Computed values

formula, system, functional, remark, energy separation from the monolayer WSe2 VBM up to the (+1/0) transition level [eV]
Se vacancy with added F near the interface of amorphous HfO2 on monolayer WSe2, "z = 1.6 Å into the WSe2 monolayer, with z = 0 at interface 1", r2SCAN+rVV10, one site in one model; a metastable level in HSE06; the same calculation in HSE06 missed its lab check, 0.72